Simulation summary

With r²SCAN+rVV10, we obtain for one Cl2 molecule in TiSi2O6 in the amorphous state (at one cell's bottleneck, in a ring of 4 Ti, 5 Si and 9 O atoms, centred 1.96 Å from the nearest atom of the undisturbed glass, closest contact Cl to O 2.65 Å, at the transition state) (remark: a learned potential made the glass; for the intact gas, which may also react with the glass) a QTAIM charge of the molecule of -0.02 e, an intramolecular bond distance of 1.973 Å, a max. atomic displ. (host atoms) of 0.71 Å and a strain energy of the glass network of 0.93 eV.
With r²SCAN+rVV10, we obtain for one triplet O2 molecule in CaMgSi2O6 in the amorphous state (guest stationary in the most stable position of one cell, its centre 2.45 Å from the nearest atom of the empty glass, nearest guest–host pair O–O at 2.63 Å) (remark: a learned potential made the glass; the search can miss sites where the gas takes an electron or reacts) a QTAIM charge of the molecule of -0.09 e, a fraction of the gas-phase spin moment remaining localized on the molecule of 0.96, an intramolecular bond distance of 1.228 Å, a max. atomic displ. (host atoms) of 0.28 Å and a strain energy of the glass network of 0.13 eV.
Calculations on one N2 molecule in amorphous HfAl2O5 (at one cell's bottleneck, in a ring of 3 Al, 1 Hf and 4 O atoms, centred 1.99 Å from the nearest atom of the undisturbed glass, closest contact N to O 2.11 Å, at the transition state) with r²SCAN+rVV10 (remark: a learned potential made the glass; bonds of the glass change; for the intact gas, which may also react with the glass; the gas is partly an ion, which semilocal DFT favours; a lower path may be missing) yield a QTAIM charge of the molecule of -0.30 e, an intramolecular bond distance of 1.142 Å, a max. atomic displ. (host atoms) of 0.77 Å and a strain energy of the glass network of 1.62 eV.
With r²SCAN+rVV10, we obtain for one HCl molecule in GeSe2 in the amorphous state (saddle-point configuration at one amorphous cell's bottleneck, nearest atom 2.19 Å from the bottleneck center in the gas-free matrix, minimum penetrant–matrix distance H–Se 2.04 Å) (remark: a learned potential made the glass) a QTAIM charge of the molecule of -0.11 e, an intramolecular bond distance of 1.334 Å, a max. atomic displ. (host atoms) of 1.35 Å and a strain energy of the glass network of 0.54 eV.